{"compound": "Pt2Co3Si5", "space_group": "P4/mmm, No. 123", "method": "HSE", "calculated bandgap energy [eV]": 0.0}